Computed values

Within optB88-vdW//rev-vdW-DF2, the reaction AlHF* → AlH* + F* on Al/Co-terminated CoAl(110) (remark: this method puts whole depositions too far uphill) is found to have a ΔE_rxn (species adsorbed separately) of 1.35 eV.
Within r2SCAN+rVV10, Al(iBu)3 adsorbed on α-cristobalite SiO2(101) with 4.9 single silanols per nm² (coverage 0.61 per nm², intact) is found to have a surface deformation energy of 0.33 eV, an adsorbate deformation energy of 0.29 eV, an interaction energy between the distorted adsorbate and distorted surface of -2.06 eV and a dispersion component of the adsorption energy from the nonlocal correlation functional of -0.58 eV.
Within LAK, YNiIn₂ (space group Cmcm, #63) (crystal structure from r2SCAN, cell edges a, c, b in order of increasing length) is found to have a Sharvin conductance per unit area through the (001) plane of 0.312 ×10¹⁵ S/m², a Sharvin conductance per unit area through the (100) plane of 0.461 ×10¹⁵ S/m², a Sharvin conductance per unit area through the (010) plane of 0.324 ×10¹⁵ S/m², a Sharvin conductance per unit area through the (110) plane of 0.452 ×10¹⁵ S/m², a Sharvin conductance per unit area through the (101) plane of 0.430 ×10¹⁵ S/m² and a Sharvin conductance per unit area through the (011) plane of 0.347 ×10¹⁵ S/m².
Within RPBE//rev-vdW-DF2, the surface reaction CF₂C(O)CC(CF₃)O_ads → CF₃C(O)CC(CF)O_ads + F_ads on single-crystal Cu(111) (remark: not checked against measurements) is found to have a ΔE_rxn (species adsorbed separately) of 0.19 eV.